DFT results

[PBEsol] Co substituting for Ni at the Σ3 (112)[1-10] symmetric tilt grain boundary in NiAl with the CsCl structure, 1 solute atom per 0.80 nm² (remark: not checked against measurements): energy change on moving the solute from a substitutional site in bulk NiAl to the most stable segregation site = -0.02 eV